Computed values

Q: What does DFT-PBE give for GeTi2VO8 [Cmm2] (on the lattice of HfTi2VO8)?
A: The largest on-site spin moment is 0.900 μ_B.

Task: estimate the DFT-r2SCAN result for Li$_{3}$Cr$_{3}$TiO$_{8}$ [C2/m].
Answer: largest on-site spin moment 2.850 μ_B

Task: estimate the DFT-PBE result for LuCoMnO$_{4}$ [R3m] (-1.5% biaxial strain parallel to (0001)).
Answer: largest on-site spin moment 3.566 μ_B, E(ε) − E(0) 4.177 meV/atom and average of the two in-plane principal stresses (tension taken as positive) -3.473 GPa

Task: estimate the PBE+U result for K$_{2}$InMnF$_{6}$ [Fm-3m].
Answer: largest on-site spin moment 4.610 μ_B

Q: What does DFT-PBEsol give for MnCo2Pt3Ni2 [P4mm] (remark: doubtful)?
A: The largest on-site spin moment is 2.194 μ_B.

Task: estimate the DFT-PBEsol result for Na$_{2}$FeO$_{3}$ [Cmc2$_{1}$] (-0.5% biaxial strain parallel to (001)).
Answer: largest on-site spin moment 2.605 μ_B, E(ε) − E(0) 0.268 meV/atom and average of the two in-plane principal stresses (tension taken as positive) -0.485 GPa

Task: estimate the DFT-r2SCAN result for K$_{2}$V$_{2}$B$_{2}$O$_{7}$ [P-31c].
Answer: largest on-site spin moment 1.780 μ_B

Task: estimate the DFT-r2SCAN result for Cu$_{2}$FeInF$_{7}$ [Imma].
Answer: largest on-site spin moment 3.720 μ_B